First-principles data

1. MgPt2Ta, (110) surface slab, t ≈ 12 Å, outermost Mg atoms replaced with Cd: HSE06 hybrid DFT calculated band gap 0.0 eV
2. HSe2V (R3m, no. 160): HSE06+D3(BJ) calculated band gap 1.4 eV